With DFT-r2SCAN, we obtain for VPtNi in P-6m2 (remark: without LO-TO splitting) a highest zone-center phonon frequency of 282 cm-1.

Calculations on AlGaSTe2 in Cc with TASK yield a hole mass (harmonic mean over directions) of 0.610 m_e.